Computed values

Compound & Symmetry & Method & Lattice constant a [Å] & Length of lattice vector b [Å] & c lattice constant [Å] & Crystallographic angle β [degrees] \\
\hline
Nb₃Se₅Cl₇ & P2₁/m & LAK & 7.958 & 12.873 & 8.157 & 106.71 \\